Computed values

Bi3SbI4 (space group Cm) by r2SCAN+rVV10 → crystal density 6.50 g/cm³, formation energy with respect to competing phases 23 meV per atom, cohesive energy 2.35 eV/atom
Bi2AgO2I3 (space group #11) by r2SCAN+rVV10 → crystal density 7.17 g/cm³, formation energy with respect to competing phases 39 meV per atom, cohesive energy 3.14 eV/atom, density of states at the Fermi level 0.04 per eV per atom
B1 lanthanum antimonide, NSP calculation by DFT-r2SCAN → crystal density 6.12 g/cm³, cohesive energy 4.77 eV/atom, density of states at the Fermi level 0.06 per eV per atom [measured: LaSb (Fm-3m): cohesive energy = 913 kJ/mol (heats of formation)]
AuTlTe (space group #51) by r2SCAN+rVV10 → crystal density 9.69 g/cm³, formation energy with respect to competing phases 3 meV per atom, cohesive energy 3.10 eV/atom, density of states at the Fermi level 0.07 per eV per atom
B3O4F (space group #7) by r2SCAN+rVV10 → crystal density 2.30 g/cm³, formation energy with respect to competing phases 52 meV per atom, cohesive energy 6.50 eV/atom
RhLiGe (space group #129) by DFT-r2SCAN → crystal density 6.03 g/cm³, formation energy with respect to competing phases -15 meV per atom, density of states at the Fermi level 0.21 per eV per atom
VCoI5 (space group #2) by r2SCAN+U+rVV10 → crystal density 5.27 g/cm³, formation energy with respect to competing phases 12 meV per atom
NaMn2TlAs2 (space group P4/nmm) by DFT-r2SCAN → crystal density 5.99 g/cm³, formation energy with respect to competing phases -5 meV per atom, cohesive energy 3.06 eV/atom
CuTlLi2O3 (space group #156) by DFT-r2SCAN → crystal density 6.26 g/cm³, formation energy with respect to competing phases 124 meV per atom, density of states at the Fermi level 0.26 per eV per atom
PdZrB (space group #216) by DFT-r2SCAN → crystal density 7.67 g/cm³, formation energy with respect to competing phases 565 meV per atom, cohesive energy 5.69 eV/atom, density of states at the Fermi level 0.76 per eV per atom
NaHoF4 (space group P3) by DFT-HSE06 → crystal density 6.09 g/cm³, formation energy with respect to competing phases -37 meV per atom
Fe12Th (space group #139) by DFT-r2SCAN → crystal density 8.55 g/cm³, formation energy with respect to competing phases 21 meV per atom, cohesive energy 4.74 eV/atom, density of states at the Fermi level 0.52 per eV per atom